Calculations on a perovskite SrHfO3 supercell of 8 formula units with 2 Sr replaced by Gd and another 1 Sr removed (lowest arrangement found, stress-free, space group Pm, pseudocubic axes a ≤ b ≤ c, single domain at 0 K and fixed strain) with PBEsol (remark: the same calculation in r2SCAN+rVV10 missed its lab check) yield an average static dielectric constant of 25.0, a static dielectric constant along a of 27.6, a static κ along the b axis of 24.3 and a static ε_r along c of 23.1. With LDA, we obtain for Y-substituted polar orthorhombic HfO2 with Y on 12.5% of cation sites and 3.12% of the O sites vacant to compensate it ((001) film at -2% biaxial strain, one quasi-random Hf28Y4O62 cell) (remark: not checked against measurements) a mean static dielectric constant at fixed strain of 22.1, a static dielectric constant normal to the film at fixed strain of 25.5, an average high-frequency dielectric constant ε_∞ of 5.01, an ε_a at fixed strain (static, long axis) of 18.9, a b-axis static k value at fixed strain of 21.7 and an ε_c at fixed strain (static, polar axis) of 25.5. Calculations on Ho-substituted polar orthorhombic HfO2 with Ho on 18.8% of cation sites and 4.69% of the O sites vacant to compensate it (stress-free, one quasi-random Hf26Ho6O61 cell) with PBEsol (remark: the polar phase is strongly distorted) yield a mean static dielectric constant at fixed strain of 27.4, an ε_a at fixed strain (static, long axis) of 22.3, a b-axis static k value at fixed strain of 25.6 and an ε_c at fixed strain (static, polar axis) of 34.3. With r2SCAN, we obtain for P21/c ZrO2 with S substituting for 1.56% of the anions (stress-free, Zr32O63S cell) a mean static dielectric constant at fixed strain of 21.1, a minimum principal static dielectric constant (clamped, constant strain) of 17.2, an intermediate principal static dielectric constant at constant strain of 22.0 and a highest principal component of the static clamped-strain permittivity of 24.0. With LDA, we obtain for anatase TiO2 with 2 Al for Ti and 1 O vacancy in 32 formula units (lowest arrangement found, stress-free, space group C2/m, the ideal anatase cell's axes a ≤ b, single domain at 0 K and fixed strain) (remark: the same calculation in r2SCAN+rVV10 missed its lab check) an average static dielectric constant of 38.5, a static dielectric constant along a of 42.4, a static κ along the b axis of 48.2 and a static ε_r along c of 25.0. Calculations on the tetragonal (P42/nmc) phase of HfO2 with cation-site Y on 3.12% of cation sites and anion-site F on 1.56% of anion sites (stress-free, one quasi-random Hf31YO63F cell) with PBEsol (remark: the same calculation in r2SCAN+rVV10 missed its lab check; linear only in small fields; functionals disagree widely) yield a mean static dielectric constant at fixed strain of 135.7, a minimum principal static dielectric constant (clamped, constant strain) of 18.6, an intermediate principal static dielectric constant at constant strain of 124.2 and a highest principal component of the static clamped-strain permittivity of 264.4. With r2SCAN+rVV10, we obtain for Ga-doped, O-deficient tetragonal Hf0.25Zr0.75O2 (P42/nmc) with Ga on 12.5% of cation sites and compensating vacancies on 3.12% of O sites (stress-free, one quasi-random Zr21Hf7Ga4O62 cell) (remark: this method missed its lab check; the tetragonal cell is distorted, and is tetragonal only on average) a mean static dielectric constant at fixed strain of 26.2, a minimum principal static dielectric constant (clamped, constant strain) of 23.4, an intermediate principal static dielectric constant at constant strain of 26.9 and a highest principal component of the static clamped-strain permittivity of 28.4. With HSE06, we obtain for the tetragonal (P42/nmc) phase of HfO2 with cation-site Al on 3.12% of cation sites and anion-site H on 1.56% of anion sites (stress-free, one quasi-random Hf31AlO63H cell) (remark: the same calculation in r2SCAN+rVV10 missed its lab check; the tetragonal cell is distorted, and is tetragonal only on average) a mean static dielectric constant at fixed strain of 26.8, a minimum principal static dielectric constant (clamped, constant strain) of 17.4, an intermediate principal static dielectric constant at constant strain of 29.6 and a highest principal component of the static clamped-strain permittivity of 33.4. Calculations on Si-substituted Hf0.75Zr0.25O2 with the tetragonal P42/nmc structure and an Si cation fraction of 3.12% (stress-free, one quasi-random Hf23Zr8SiO64 cell) with PBEsol (remark: the same calculation in r2SCAN+rVV10 missed its lab check; functionals disagree widely) yield a mean static dielectric constant at fixed strain of 64.4, a minimum principal static dielectric constant (clamped, constant strain) of 20.2, an intermediate principal static dielectric constant at constant strain of 85.6 and a highest principal component of the static clamped-strain permittivity of 87.3. With PBEsol, we obtain for Hf0.5Zr0.5O2 in the monoclinic P21/c phase, Al substituting on 6.25% of cation sites and F on 3.12% of anion sites (stress-free, one quasi-random Hf15Zr15Al2O62F2 cell) a mean static dielectric constant at fixed strain of 19.0, a minimum principal static dielectric constant (clamped, constant strain) of 15.8, an intermediate principal static dielectric constant at constant strain of 20.2 and a highest principal component of the static clamped-strain permittivity of 20.9. Calculations on a (111) BaTiO3/BaZrO3 perovskite SL (1 and 1 cation planes in turn, stress-free, space group Fm-3m, pseudocubic axes a ≤ b ≤ c, single domain at 0 K and fixed strain) with LDA (remark: the same calculation in r2SCAN+rVV10 missed its lab check) yield an average static dielectric constant of 88.2, a static k value (out of plane) of 88.2, a static dielectric constant along a of 88.2, a static κ along the b axis of 88.2 and a static ε_r along c of 88.2. Calculations on aluminum and molybdenum co-doped HfO2, monoclinic P21/c polymorph, 12.5% and 6.25% of cation sites respectively (stress-free, one quasi-random Hf26Al4Mo2O64 cell) with HSE06 yield a mean static dielectric constant at fixed strain of 19.7, a minimum principal static dielectric constant (clamped, constant strain) of 15.0, an intermediate principal static dielectric constant at constant strain of 19.9 and a highest principal component of the static clamped-strain permittivity of 24.2. Calculations on calcium and tantalum co-doped HfO2, monoclinic P21/c polymorph, 3.12% and 6.25% of cation sites respectively (stress-free, one quasi-random Hf29Ta2CaO64 cell) with r2SCAN yield a mean static dielectric constant at fixed strain of 18.2, a minimum principal static dielectric constant (clamped, constant strain) of 14.8, an intermediate principal static dielectric constant at constant strain of 19.0 and a highest principal component of the static clamped-strain permittivity of 20.8. Calculations on monoclinic (P21/c) HfO2 with Y on 6.25% of the cation sites and V on 6.25% of the cation sites (stress-free, one quasi-random Hf28Y2V2O64 cell) with HSE06 yield a mean static dielectric constant at fixed strain of 19.4, a minimum principal static dielectric constant (clamped, constant strain) of 14.9, an intermediate principal static dielectric constant at constant strain of 20.2 and a highest principal component of the static clamped-strain permittivity of 23.0. With LDA, we obtain for the perovskite modification of KNbO3 ((111) film at 0% biaxial strain, space group R3m, pseudocubic axes a ≤ b ≤ c, single domain at 0 K and fixed strain) (remark: the same calculation in r2SCAN+rVV10 missed its lab check; functionals give different space groups; the cell is polar, so this may be a frozen ferroelectric's response) an average static dielectric constant of 79.6, an out-of-plane static dielectric constant of 89.9, a static dielectric constant along a of 87.8, a static κ along the b axis of 75.5 and a static ε_r along c of 75.5. With PBEsol, we obtain for TiO2 (anatase, 16 f.u.) with Ti partially replaced by 1 In and 1 Sb (lowest arrangement found, stress-free, space group P1, the ideal anatase cell's axes a ≤ b, single domain at 0 K and fixed strain) (remark: the same calculation in r2SCAN+rVV10 missed its lab check; functionals disagree on whether it's polar; the cell is polar, so this may be a frozen ferroelectric's response) an average static dielectric constant of 51.1, a static dielectric constant along a of 65.0, a static κ along the b axis of 61.9 and a static ε_r along c of 26.2. With PBEsol, we obtain for Ruddlesden-Popper Ba4Zr3O10 ((001) film at 0% biaxial strain, space group Cmce, the ideal Ruddlesden-Popper cell's axes a ≤ b, single domain at 0 K and fixed strain) (remark: not checked against measurements; its symmetry isn't settled) an average static dielectric constant of 45.7, an out-of-plane static dielectric constant of 30.3, a static dielectric constant along a of 53.4, a static κ along the b axis of 53.4 and a static ε_r along c of 30.3. With r2SCAN+rVV10 with PBEsol's Born charges and ε∞, we obtain for a (110) rs-MgO/rs-ZnO SL (2 and 1 cation planes in turn, stress-free, space group Immm, pseudocubic axes a ≤ b, single domain at 0 K and fixed strain) (remark: not checked against measurements; r2SCAN+rVV10 misses the rise in permittivity seen in real (Be,Mg)O films) an average static dielectric constant of 12.6, a static k value (out of plane) of 12.2, a static dielectric constant along a of 12.7, a static κ along the b axis of 12.7 and a static ε_r along c of 12.4. With PBEsol, we obtain for perovskite BaTiO3 with 2 Bi for Ba and 2 Sc for Ti in 8 formula units (one quasi-random cell, stress-free, space group Cm, pseudocubic axes a ≤ b ≤ c, single domain at 0 K and fixed strain) (remark: the same calculation in r2SCAN+rVV10 missed its lab check; the cell is polar, so this may be a frozen ferroelectric's response) an average static dielectric constant of 55.6, a static dielectric constant along a of 70.1, a static κ along the b axis of 70.1 and a static ε_r along c of 26.5. Calculations on Y/Al co-doped BaTiO3 perovskite (2 Y replacing Ba and 2 Al replacing Ti per 8 f.u.) (one quasi-random cell, stress-free, space group Cm, pseudocubic axes a ≤ b ≤ c, single domain at 0 K and fixed strain) with r2SCAN+rVV10 with PBEsol's Born charges and ε∞ (remark: this method missed its lab check; the cell is polar, so this may be a frozen ferroelectric's response) yield an average static dielectric constant of 76.7, a static dielectric constant along a of 93.6, a static κ along the b axis of 93.6 and a static ε_r along c of 42.9. Calculations on a (001) superlattice of perovskite SrTiO3 and SrZrO3 (1 and 3 cation planes in turn, stress-free, space group Pc, pseudocubic axes a ≤ b, single domain at 0 K and fixed strain) with LDA (remark: not checked against measurements; the cell is polar, so this may be a frozen ferroelectric's response; omits the quantum motion that keeps real SrTiO3 non-polar) yield an average static dielectric constant of 39.4, a static k value (out of plane) of 45.9, a static dielectric constant along a of 36.2, a static κ along the b axis of 36.2 and a static ε_r along c of 45.9. With r2SCAN, we obtain for Hf0.5Zr0.5O2, tetragonal, S.G. P42/nmc, N on 3.12% of anion sites, compensating O vacancies on 1.56% of O sites (clamped to the polar phase's (001) plane at -2% biaxial strain, in its own lowest orientation, one quasi-random Hf16Zr16O61N2 cell) (remark: the same calculation in r2SCAN+rVV10 missed its lab check; the tetragonal cell is distorted, and is tetragonal only on average) a mean static dielectric constant at fixed strain of 34.8, an out-of-plane static dielectric constant (constant strain, c axis in plane) of 49.1, a minimum principal static dielectric constant (clamped, constant strain) of 19.9, an intermediate principal static dielectric constant at constant strain of 35.1 and a highest principal component of the static clamped-strain permittivity of 49.3. Calculations on Y/W co-substituted rutile TiO2 (2 Y and 1 W per 16 f.u., each replacing one Ti) (lowest arrangement found, stress-free, space group P1, the ideal rutile cell's axes a ≤ b, single domain at 0 K and fixed strain) with r2SCAN+rVV10 with PBEsol's Born charges and ε∞ (remark: this method missed its lab check; the rutile cell can't hold a distortion that may lower it; the cell is polar, so this may be a frozen ferroelectric's response; undoped rutile TiO2 comes out much too soft) yield an average static dielectric constant of 163, a static dielectric constant along a of 160, a static κ along the b axis of 136 and a static ε_r along c of 194. Calculations on the perovskite modification of KTaO3 ((110) film at 0% biaxial strain, space group Pm-3m, pseudocubic axes a ≤ b, single domain at 0 K and fixed strain) with PBEsol (remark: the same calculation in r2SCAN+rVV10 missed its lab check; the soft mode is very sensitive to the pseudopotentials) yield an average static dielectric constant of 315, an out-of-plane static dielectric constant of 327, a static dielectric constant along a of 315, a static κ along the b axis of 315 and a static ε_r along c of 316. With PBEsol, we obtain for (In, Ta) co-doped SrHfO3 perovskite (1 In and 1 Ta on Hf sites per 8 f.u.) (lowest arrangement found, stress-free, space group P-1, pseudocubic axes a ≤ b ≤ c, single domain at 0 K and fixed strain) (remark: the same calculation in r2SCAN+rVV10 missed its lab check) an average static dielectric constant of 31.6, a static dielectric constant along a of 34.2, a static κ along the b axis of 32.1 and a static ε_r along c of 28.4. With HSE06, we obtain for monoclinic (P21/c) ZrO2 with Tb on 18.8% of the cation sites and compensating vacancies on 4.69% of the O sites (stress-free, one quasi-random Zr26Tb6O61 cell) a mean static dielectric constant at fixed strain of 18.8, a minimum principal static dielectric constant (clamped, constant strain) of 16.7, an intermediate principal static dielectric constant at constant strain of 19.3 and a highest principal component of the static clamped-strain permittivity of 20.4. Calculations on perovskite SrZrO3 with 1 Al substituting for Zr and 1 H interstitial per 8 formula units (lowest arrangement found, stress-free, space group P1, pseudocubic axes a ≤ b ≤ c, single domain at 0 K and fixed strain) with r2SCAN+rVV10 with PBEsol's Born charges and ε∞ (remark: this method missed its lab check; the cell is polar, so this may be a frozen ferroelectric's response) yield an average static dielectric constant of 35.7, a static dielectric constant along a of 36.7, a static κ along the b axis of 32.8 and a static ε_r along c of 37.5. Calculations on Zn/Ta co-substituted rutile TiO2 (2 Zn and 4 Ta per 12 f.u., each replacing one Ti) (lowest arrangement found, stress-free, space group Cmmm, the ideal rutile cell's axes a ≤ b, single domain at 0 K and fixed strain) with LDA (remark: the same calculation in r2SCAN+rVV10 missed its lab check; undoped rutile TiO2 comes out much too soft) yield an average static dielectric constant of 97.6, a static dielectric constant along a of 108, a static κ along the b axis of 108 and a static ε_r along c of 76.3. Calculations on Gd-doped, O-deficient tetragonal ZrO2 (P42/nmc) with Gd on 12.5% of cation sites and compensating vacancies on 3.12% of O sites (clamped to the polar phase's (001) plane at +2% biaxial strain, in its own lowest orientation, one quasi-random Zr28Gd4O62 cell) with r2SCAN+rVV10 (remark: this method missed its lab check; the tetragonal cell is distorted, and is tetragonal only on average) yield a mean static dielectric constant at fixed strain of 26.2, an out-of-plane static dielectric constant (constant strain, c axis in plane) of 29.5, a minimum principal static dielectric constant (clamped, constant strain) of 20.2, an intermediate principal static dielectric constant at constant strain of 26.6 and a highest principal component of the static clamped-strain permittivity of 31.7. With PBEsol, we obtain for P21/c HfO2 with Se substituting for 6.25% of the anions (stress-free, Hf32O60Se4 cell) a mean static dielectric constant at fixed strain of 21.3, a minimum principal static dielectric constant (clamped, constant strain) of 17.9, an intermediate principal static dielectric constant at constant strain of 22.0 and a highest principal component of the static clamped-strain permittivity of 24.0. With LDA, we obtain for perovskite-phase KTaO3 with Nb occupying 1 of the Ta sites in 8 formula units (stress-free, space group Pm-3m, pseudocubic axes a ≤ b ≤ c, single domain at 0 K and fixed strain) (remark: the same calculation in r2SCAN+rVV10 missed its lab check; functionals disagree on whether it's polar; the soft mode is very sensitive to the pseudopotentials) an average static dielectric constant of 412, a static dielectric constant along a of 412, a static κ along the b axis of 412 and a static ε_r along c of 412. With LDA, we obtain for tetragonal (P42/nmc) HfO2 with Ho on 12.5% of the cation sites and compensating vacancies on 3.12% of the O sites (stress-free, one quasi-random Hf28Ho4O62 cell) (remark: the same calculation in r2SCAN+rVV10 missed its lab check; the tetragonal cell is distorted, and is tetragonal only on average; the cell is held, and may deform if free) a mean static dielectric constant at fixed strain of 31.8, a minimum principal static dielectric constant (clamped, constant strain) of 29.3, an intermediate principal static dielectric constant at constant strain of 31.1 and a highest principal component of the static clamped-strain permittivity of 34.8.